transition-state theory on HSE06-D3(BJ)//r2SCAN+rVV10 gives the reaction GeH4(g) → GeH3* + H* (dissociative adsorption) at the two atoms of one dimer (bare Si and bare Si) on clean Si$_{0.75}$Ge$_{0.25}$(001) surface with (2×1) periodicity (2.41 nm² cell) (remark: r2SCAN+rVV10 missed its lab check on barriers; one random arrangement of the alloy) a log10 k$_{ads}$→TS (k in s⁻¹) at 800 °C of 10.0 and a log10 k$_{ads}$→TS (k in s⁻¹) at 1000 °C of 10.4. r2SCAN+rVV10 gives the reaction OH* + aniline → NHPh* + H2O (surface group's replacement) on hydroxylated (0001) surface of wurtzite-type ZnO, bearing 5.6 bridging OH groups per square nanometre (1.08 nm² cell) (remark: not checked against measurements; a more strongly bound state lies off this path; the polar slab has an unscreened field; the product isn't quite the equation's) a transition-state energy relative to the adsorbed state of 0.24 eV and an overall barrier height, largest energy difference between any state and a later, higher one, counting desorption of 1.60 eV. ωB97M-V/SMD//B3LYP-D4 gives the aqueous GeH$_2$(OH)-SnH$_3$ + OH⁻ reaction (Ge–Sn cleavage, GeSn cluster model) (3 further explicit waters, etchant at 1 mol/L, direct path with no adduct) (remark: this method missed its lab check) a ΔE‡_elec(gas) contribution to ΔG‡ (25 °C) of -40.3 kJ/mol, a ΔΔG‡_solv (continuum model, 25 °C) of 51.5 kJ/mol, a ZPE part of the Gibbs barrier (25 °C) of 9.8 kJ/mol, a thermal enthalpy term in the activation free energy at 25 °C of -2.7 kJ/mol and a −TΔ‡S (25 °C) of 58.7 kJ/mol. ωB97M-V//ωB97X-D3(BJ) predicts that the gas-phase EI fragmentation OsO$_2$Cl$_2$ + e⁻ → [OsOCl$_2$]⁺ + O + 2e⁻ (remark: not checked against measurements) has an E$_{th}$ (thermochemical, 0 K) of 13.74 eV. r2SCAN-D4//ωB97X-D3(BJ) gives the gas-phase dissociative ionization e⁻ + GaH3(AsH3) → GaH3 + AsH3⁺ + 2 e⁻ (remark: not checked against measurements) an E$_{th}$ (thermochemical, 0 K) of 10.15 eV. r²SCAN predicts that interstitial P in Rh [Fm-3m] (most stable site, P next to 6 Rh, P taken from P2 gas) (remark: not checked against measurements) has a dissolution energy neglecting zero-point vibrations of -0.24 eV and a solution energy E$_{sol}$ including zero-point energy of -0.18 eV. rev-vdW-DF2 gives atomic oxygen on the bare Ni(111) surface (coverage 1.20 per nm²) (remark: the same calculation in r2SCAN+rVV10 missed its lab check) an adsorption energy, defined as E(adsorbate/surface) − E(surface) − E(free adsorbate) of -5.56 eV and an adsorption energy per half O$_2$ molecule consumed, free O$_2$ as reference of -2.48 eV. r2SCAN+rVV10//rev-vdW-DF2 gives the reaction Ti(CH3CH(CH3)O)* → Ti* + CH3CH(CH3)O* on Si-terminated C49-TiSi2(021) (axes a < c < b) (remark: the same calculation in rev-vdW-DF2 missed its lab check; the saddle has no imaginary mode on a rigid slab) a barrier height from the adsorbed reactant to the transition state of 1.67 eV. HSE06 predicts that the cross-layer V_Se–Mo_Se complex in freestanding single-layer 2H-MoSe$_2$ (remark: such values missed their lab check) has a charge-state transition level (+/0) referenced to the VBM of 0.42 eV, a charge-state transition level (+/0) under the CBM of 1.56 eV, a CTL (+1/0) w.r.t. vacuum of -5.30 eV, a charge-state transition level (0/-) referenced to the VBM of 1.50 eV, a charge-state transition level (0/-) under the CBM of 0.48 eV and a CTL (0/-1) w.r.t. vacuum of -4.23 eV. LC-ωPBE-D3(BJ)/SMD//B3LYP-D4 gives H$_3$O⁺-assisted cleavage of the Si–O bond by HF in water for the Si(OH)$_2$F-OSiH$_3$ cluster model of SiO$_2$ (3 further explicit waters, etchant at 1 mol/L, its parts already together, associative path) (remark: this method missed its lab check; in ωB97M-V/SMD it lies below a neighboring minimum, so is no barrier from that side) a ΔG of TS2 vs. separated reactants (H transfer, 25 °C) of 30.6 kJ/mol. RPA@PBEsol//r2SCAN+rVV10 gives GaMe3 adsorbed on fluorinated monoclinic HfO2(-111), with 18.3 F per nm² (coverage 0.76 per nm², intact) (remark: not checked against measurements; the surface is metastable, as it has a lower form) an adsorption energy, defined as E(adsorbate/surface) − E(surface) − E(free adsorbate) of -0.44 eV. HSE06 on r2SCAN+rVV10 geometries gives P42/nmc ZrO$_2$ containing 3.12 cation% Al, 3.12 cation% Ga and compensating vacancies on 1.56% of O sites (stress-free, one quasi-random Zr30AlGaO63 cell) (remark: the same calculation in r2SCAN+rVV10 missed its lab check) a ΔE vs. Pca2_1 of -0.7 meV per formula unit. r2SCAN with half a core hole gives an O atom (neighbours Ga at 1.85 Å (which has 4 O), Zn at 1.95 Å (4 O), In at 2.09 Å (4 O); 3.35 Å from the defect) at an O vacancy (charge 0; the missing O was bonded to 1 In, 2 Ga and 1 Zn; nearest metals Ga at 1.6 Å, In at 1.6 Å, Zn at 1.9 Å, Ga at 3.2 Å and Ga at 3.2 Å) in amorphous In-Ga-Zn-O (In:Ga:Zn = 1:2:1) (1 eV broadening, energy scale calibrated to ZnO's measured peak) (remark: such values missed their lab check; a learned potential made the glass; includes a lasting rearrangement of the glass) an oxygen K-edge photoabsorption onset (defined by σ reaching 0.25 Mb) of 531.78 eV, an E$_{centroid}$ (O K-edge XAS, 528–548 eV) of 538.71 eV and an O K-edge XAS peak position (only peak) of 536.8 eV. HSE06 gives Cl interstitial migration in cubic diamond (C) (path: the lowest for long-range travel, charge -1) (remark: a change of spin could lower the barrier) an activation energy for migration of 2.59 eV. RPBE//rev-vdW-DF2 gives the SiCl$_4$* → SiCl$_3$* + Cl* step on the Si-terminated RhSi(011) slab (MnP prototype, axes b < a < c) an apparent activation energy relative to the gas-phase reactant of 1.44 eV. HSE06 predicts that wurtzite GaN containing 4.17 at.% dysprosium relative to total cations (stress-free, one quasi-random Ga46Dy2N48 cell) (remark: the same calculation in r2SCAN+rVV10 missed its lab check) has an electronic dielectric constant in the basal plane of 5.18 and a high-frequency relative permittivity ε$_∞$ along c of 5.31.